Within r2SCAN+rVV10, orthorhombic CsCuZrTeSe₂ (#63) is found to have a Cs 5p orbital occupancy per atom of 6.0, a normalized first moment of the occupied Cs 5p projected density of states about the VBM of -9.64 eV, a Cu 3d orbital occupancy per atom of 9.7, a normalized first moment of the occupied Cu 3d projected density of states about the VBM of -2.99 eV, a Zr 4d orbital occupancy per atom of 2.7 and a Te 5s orbital occupancy per atom of 1.8.
cubic LuNi₇O₁₂ (#204) was studied in r2SCAN+U, where its O 2p orbital occupancy per atom equals 5.0 and its DOS-weighted average of E − EF over occupied O 2p states equals -3.72 eV.
Ti4PtBi2 (I4/mcm) was studied in r2SCAN, where its Ti 3d orbital occupancy per atom equals 2.9, its DOS-weighted average of E − EF over occupied Ti 3d states equals -1.73 eV, its Pt 5d orbital occupancy per atom equals 8.8, its DOS-weighted average of E − EF over occupied Pt 5d states equals -4.54 eV, its Bi 6s orbital occupancy per atom equals 1.7 and its DOS-weighted average of E − EF over occupied Bi 6s states equals -11.44 eV.
orthorhombic BaLaAgSe₂S (#63) was studied in r2SCAN+rVV10, where its Ag 4d orbital occupancy per atom equals 9.8, its normalized first moment of the occupied Ag 4d projected density of states about the VBM equals -3.66 eV, its Ba 5p orbital occupancy per atom equals 6.0, its normalized first moment of the occupied Ba 5p projected density of states about the VBM equals -12.52 eV, its La 5d orbital occupancy per atom equals 1.9 and its La 4f orbital occupancy per atom equals 0.2.
Within r2SCAN+rVV10, C16H24Br2O8 (P-1) is found to have a C 2p orbital occupancy per atom of 2.7, a normalized first moment of the occupied C 2p projected density of states about the VBM of -5.33 eV, a H 1s orbital occupancy per atom of 0.7, a normalized first moment of the occupied H 1s projected density of states about the VBM of -5.46 eV, an O 2p orbital occupancy per atom of 4.6 and a normalized first moment of the occupied O 2p projected density of states about the VBM of -4.70 eV.
Within r2SCAN, LaRh2Ga2 (P4/nmm) is found to have a La 5d orbital occupancy per atom of 1.9, a DOS-weighted average of E − EF over occupied La 5d states of -2.76 eV, a La 4f orbital occupancy per atom of 0.2, a DOS-weighted average of E − EF over occupied La 4f states of -1.87 eV, a Rh 4d orbital occupancy per atom of 8.4 and a DOS-weighted average of E − EF over occupied Rh 4d states of -2.49 eV.
tetragonal Sc₂CuAuC (#123) was studied in r2SCAN, where its Sc 3d orbital occupancy per atom equals 1.8, its DOS-weighted average of E − EF over occupied Sc 3d states equals -2.53 eV, its Cu 3d orbital occupancy per atom equals 9.6, its DOS-weighted average of E − EF over occupied Cu 3d states equals -3.54 eV, its Au 5d orbital occupancy per atom equals 9.6 and its DOS-weighted average of E − EF over occupied Au 5d states equals -5.08 eV.
Within r2SCAN, monoclinic Sc₂Pt₃In₂ (#12) is found to have an In 5p orbital occupancy per atom of 2.2 and a DOS-weighted average of E − EF over occupied In 5p states of -3.65 eV.
SrAu2Al2 (I4/mmm) was studied in r2SCAN, where its Au 5d orbital occupancy per atom equals 9.7, its DOS-weighted average of E − EF over occupied Au 5d states equals -5.23 eV, its Al 3p orbital occupancy per atom equals 2.6 and its DOS-weighted average of E − EF over occupied Al 3p states equals -2.90 eV.
Within r2SCAN, tetragonal SrNiIn₃ (#107) is found to have a Ni 3d orbital occupancy per atom of 9.0, a DOS-weighted average of E − EF over occupied Ni 3d states of -1.47 eV, an In 5s orbital occupancy per atom of 1.3, a DOS-weighted average of E − EF over occupied In 5s states of -5.37 eV, an In 5p orbital occupancy per atom of 2.3 and a DOS-weighted average of E − EF over occupied In 5p states of -2.54 eV.
cubic TaW₂Mo (#216) was studied in r2SCAN, where its Ta 5d orbital occupancy per atom equals 4.0, its DOS-weighted average of E − EF over occupied Ta 5d states equals -2.47 eV, its W 5d orbital occupancy per atom equals 4.9, its DOS-weighted average of E − EF over occupied W 5d states equals -2.60 eV, its Mo 4d orbital occupancy per atom equals 5.3 and its DOS-weighted average of E − EF over occupied Mo 4d states equals -2.51 eV.
Within r2SCAN, orthorhombic Zn₂InGa₅ (#71) is found to have a Zn 3d orbital occupancy per atom of 9.9, a DOS-weighted average of E − EF over occupied Zn 3d states of -7.97 eV, an In 5s orbital occupancy per atom of 1.5, a DOS-weighted average of E − EF over occupied In 5s states of -4.20 eV, an In 5p orbital occupancy per atom of 1.6 and a DOS-weighted average of E − EF over occupied In 5p states of -3.81 eV.
orthorhombic LaPd₂Cu (#62) was studied in r2SCAN, where its La 5d orbital occupancy per atom equals 2.1, its DOS-weighted average of E − EF over occupied La 5d states equals -2.77 eV, its La 4f orbital occupancy per atom equals 0.2, its DOS-weighted average of E − EF over occupied La 4f states equals -2.41 eV, its Pd 4d orbital occupancy per atom equals 9.3 and its DOS-weighted average of E − EF over occupied Pd 4d states equals -2.98 eV.
Within r2SCAN, BaNi3Ge2 (P63/mmc) is found to have a Ge 4p orbital occupancy per atom of 3.4 and a DOS-weighted average of E − EF over occupied Ge 4p states of -3.23 eV.
FeRh4Zn2In (P4/mmm) was studied in r2SCAN, where its Fe 3d orbital occupancy per atom equals 6.4, its DOS-weighted average of E − EF over occupied Fe 3d states equals -3.68 eV, its Rh 4d orbital occupancy per atom equals 8.6, its DOS-weighted average of E − EF over occupied Rh 4d states equals -2.22 eV, its Zn 3d orbital occupancy per atom equals 10 and its DOS-weighted average of E − EF over occupied Zn 3d states equals -6.90 eV.
rhombohedral CuInSn₂ (#160) was studied in r2SCAN, where its Sn 5s orbital occupancy per atom equals 1.5, its DOS-weighted average of E − EF over occupied Sn 5s states equals -7.00 eV, its Sn 5p orbital occupancy per atom equals 2.6 and its DOS-weighted average of E − EF over occupied Sn 5p states equals -3.06 eV.
CaAu2Al4 (Pnma) was studied in r2SCAN, where its Au 5d orbital occupancy per atom equals 9.5, its DOS-weighted average of E − EF over occupied Au 5d states equals -5.94 eV, its Al 3p orbital occupancy per atom equals 2.4 and its DOS-weighted average of E − EF over occupied Al 3p states equals -3.38 eV.
Within r2SCAN, tetragonal BaLa₅In₄ (#123) is found to have a Ba 5p orbital occupancy per atom of 5.9, a DOS-weighted average of E − EF over occupied Ba 5p states of -14.22 eV, a La 5d orbital occupancy per atom of 2.2, a DOS-weighted average of E − EF over occupied La 5d states of -1.45 eV, a La 4f orbital occupancy per atom of 0.1 and a DOS-weighted average of E − EF over occupied La 4f states of -0.90 eV.
monoclinic Y₆Sb₃TeSe₂ (#12) was studied in r2SCAN+rVV10, where its Te 5s orbital occupancy per atom equals 1.6, its DOS-weighted average of E − EF over occupied Te 5s states equals -12.88 eV, its Te 5p orbital occupancy per atom equals 4.5, its DOS-weighted average of E − EF over occupied Te 5p states equals -4.53 eV, its Se 4p orbital occupancy per atom equals 4.7 and its DOS-weighted average of E − EF over occupied Se 4p states equals -5.03 eV.
La2Rh4Sb3As (P-4m2) was studied in r2SCAN, where its Sb 5s orbital occupancy per atom equals 1.5, its DOS-weighted average of E − EF over occupied Sb 5s states equals -10.23 eV, its Sb 5p orbital occupancy per atom equals 3.3, its DOS-weighted average of E − EF over occupied Sb 5p states equals -3.79 eV, its As 4s orbital occupancy per atom equals 1.6 and its DOS-weighted average of E − EF over occupied As 4s states equals -11.69 eV.
Within r2SCAN+rVV10, Rb2UGeTe4 (P2/m) is found to have a Rb 4p orbital occupancy per atom of 6.0, a normalized first moment of the occupied Rb 4p projected density of states about the VBM of -11.66 eV, a U 6d orbital occupancy per atom of 2.4, a U 5f orbital occupancy per atom of 2.9, a normalized first moment of the occupied U 5f projected density of states about the VBM of -0.78 eV and a Ge 4s orbital occupancy per atom of 1.9.
orthorhombic Ru₂AlGe (#51) was studied in r2SCAN, where its Ru 4d orbital occupancy per atom equals 7.6, its DOS-weighted average of E − EF over occupied Ru 4d states equals -2.34 eV, its Al 3p orbital occupancy per atom equals 2.0, its DOS-weighted average of E − EF over occupied Al 3p states equals -3.99 eV, its Ge 4s orbital occupancy per atom equals 1.2 and its DOS-weighted average of E − EF over occupied Ge 4s states equals -9.85 eV.
triclinic C₁₆H₂₀Br₄CdN₆O₈ (#2) was studied in r2SCAN+rVV10, where its Cd 4d orbital occupancy per atom equals 10, its normalized first moment of the occupied Cd 4d projected density of states about the VBM equals -6.12 eV, its C 2p orbital occupancy per atom equals 2.6, its normalized first moment of the occupied C 2p projected density of states about the VBM equals -5.12 eV, its O 2p orbital occupancy per atom equals 4.9 and its normalized first moment of the occupied O 2p projected density of states about the VBM equals -3.46 eV.
Within r2SCAN, La4ZrN5 (I4) is found to have a N 2p orbital occupancy per atom of 4.0 and a DOS-weighted average of E − EF over occupied N 2p states of -2.91 eV.